DFT results

r2SCAN+U shifted to the HSE06 gap run on Sr2YMoO6 (P21/c) finished: refractive index at 589 nm for light polarized nearly perpendicular to the ab plane = 1.43, index of refraction for b-polarized light (589 nm) = 1.83, 589 nm refractive index along an indicatrix axis inclined at 4° to a = 1.92
r2SCAN+rVV10 shifted to the HSE06 gap run on Cd3TeS2 (Fdd2) finished: real part of the refractive index for E ∥ a at 589 nm = 2.70, index of refraction for b-polarized light (589 nm) = 2.73, real part of the refractive index for E ∥ c at 589 nm = 2.70
r2SCAN+rVV10 shifted to the HSE06 gap run on Cs2Tm2HfTe6 (C2/m) finished: refractive index n for 589 nm light polarised normal to (001) = 2.69, real part of the refractive index for E ∥ a at 589 nm = 3.44, index of refraction for b-polarized light (589 nm) = 3.49
r2SCAN shifted to the HSE06 gap run on Na3Sc3GeO8 (R-3m, rhombohedral) finished: RI at 589 nm (polarization ⊥ c) = 1.89, real part of the refractive index for E ∥ c at 589 nm = 1.75
r2SCAN+rVV10 shifted to the HSE06 gap run on CsRe3Se4Br2 (P2_1/c, monoclinic) finished: index of refraction for b-polarized light (589 nm) = 2.90, refractive index at 589 nm for light polarized nearly perpendicular to the ab plane = 2.95, 589 nm refractive index along an indicatrix axis inclined at 8° to a = 3.21
r2SCAN shifted to the HSE06 gap run on Bi2O3 (P-3m1, trigonal) finished: RI at 589 nm (polarization ⊥ c) = 2.94, real part of the refractive index for E ∥ c at 589 nm = 2.90; vs expt.: Bi2O3 (P21/c): refractive index 2.45 (at 589 nm); Bi2O3 (α (bismite), P21/c): refractive index 2.42 (at 589 nm)
r2SCAN+rVV10 shifted to the HSE06 gap run on C6I2F4 (P2_1/c, monoclinic) finished: 589 nm refractive index along an indicatrix axis inclined at 43° to a = 1.71, index of refraction for b-polarized light (589 nm) = 1.91, refractive index (589 nm, 38° from c) = 2.12
r2SCAN shifted to the HSE06 gap run on SrCu4TiO(PO4)4 (P42_12, tetragonal) finished: RI at 589 nm (polarization ⊥ c) = 1.80, real part of the refractive index for E ∥ c at 589 nm = 1.81
r2SCAN+rVV10 shifted to the HSE06 gap run on beta-SnSe finished: real part of the refractive index for E ∥ a at 589 nm = 6.79, index of refraction for b-polarized light (589 nm) = 4.32, real part of the refractive index for E ∥ c at 589 nm = 6.18; vs expt.: SnSe (Pnma): refractive index 3.595 (long-wavelength limit, n infinity), refractive index 3.595 (extrapolated to infinite wavelength)
r2SCAN shifted to the HSE06 gap run on delafossite YbAgO2 finished: RI at 589 nm (polarization ⊥ c) = 2.07, real part of the refractive index for E ∥ c at 589 nm = 2.00
r2SCAN+U+rVV10 shifted to the HSE06 gap run on NaFe2(SO3)2(OH)·H2O (P-1, triclinic) finished: refractive index for 589 nm light polarised at an angle of 47° to the b-axis = 1.68, refractive index (589 nm, 28° from c) = 1.78, 589 nm refractive index along an indicatrix axis inclined at 10° to a = 1.79
r2SCAN+rVV10 shifted to the HSE06 gap run on CsYP2Se7 (C2, monoclinic) finished: real part of the refractive index for E ∥ c at 589 nm = 2.53, index of refraction for b-polarized light (589 nm) = 2.57, refractive index at 589 nm normal to the bc plane = 2.68